{"compound": "lonsdaleite (carbon)", "system": "under biaxial strain of -4.5% in the (10-10) plane", "method": "GGA-PBE", "energy relative to the unstrained cell [meV/atom]": 101.4, "mean in-plane stress, positive in tension [GPa]": -68.57}